DFT results

1. Al$_{2}$GaN$_{3}$ [P3m1, #156], -2% biaxial strain in the (0001) plane: PBEsol E$_{strain}$ 13.80 meV atom⁻¹, mean in-plane normal stress in the tension-positive convention -10.19 GPa
2. ordered Ta$_{0.5}$Nb$_{0.5}$PtPd$_{4}$ [C2/m, #12], +1.5% uniaxial strain along [100]: CHGNet 0.3.0 (machine-learned potential) E$_{strain}$ 0.608 meV atom⁻¹, tension-positive uniaxial stress 0.844 GPa
3. Cd$_{2}$OTe [I-42d, #122], +3% biaxial strain in the (001) plane, other dimensions held: PET-OMat-S (machine-learned potential) E$_{strain}$ 15.13 meV atom⁻¹, mean in-plane normal stress in the tension-positive convention 3.042 GPa
4. K2NiF4-type O$_{4}$Sr$_{2}$Ti, +1.2% shear strain between [110] and [001]: PBEsol E$_{strain}$ 0.424 meV atom⁻¹, tangential stress 0.846 GPa
5. ordered Sc$_{0.5}$Ga$_{0.5}$N [P3m1, #156], -4.5% uniaxial strain along [1-100], other dimensions held: r2SCAN E$_{strain}$ 22.95 meV atom⁻¹, tension-positive uniaxial stress -12.59 GPa
6. Rb$_{2}$S$_{2}$Te [Cmc2$_{1}$, #36], +3% biaxial strain in the (001) plane, other dimensions held: r2SCAN E$_{strain}$ 7.637 meV atom⁻¹, mean in-plane normal stress in the tension-positive convention 1.140 GPa
7. alpha-Bi$_{2}$Te$_{3}$, +3% uniaxial strain along [11-20], other dimensions held: SevenNet-l3i5+D3(BJ) (machine-learned potential) E$_{strain}$ 5.415 meV atom⁻¹, tension-positive uniaxial stress 1.667 GPa
8. BaSrF2 [R-3m], +3% biaxial strain in the (0001) plane, other dimensions held: HSE12s E$_{strain}$ 12.45 meV atom⁻¹, mean in-plane normal stress in the tension-positive convention 2.175 GPa
9. Al$_{2}$Fe$_{7}$ [P-3m1, #164], +2.4% biaxial strain in the (0001) plane: EAM (force field) E$_{strain}$ 13.10 meV atom⁻¹, mean in-plane normal stress in the tension-positive convention 6.731 GPa
10. As$_{2}$Ga$_{2}$In$_{5}$P$_{5}$ [R3m, #160], +1.5% biaxial strain in the (0001) plane, other dimensions held: PET-MAD-S 1.6 (machine-learned potential) E$_{strain}$ 5.232 meV atom⁻¹, mean in-plane normal stress in the tension-positive convention 2.177 GPa
11. HgMgO$_{3}$Zn [P2/m, #10], +2% uniaxial strain along [001]: r2SCAN E$_{strain}$ 0.860 meV atom⁻¹, tension-positive uniaxial stress 1.883 GPa
12. ordered BaMgSe$_{0.5}$S$_{1.5}$ [Pmm2, #25], -1% uniaxial strain along [001]: r2SCAN E$_{strain}$ 0.665 meV atom⁻¹, tension-positive uniaxial stress -0.821 GPa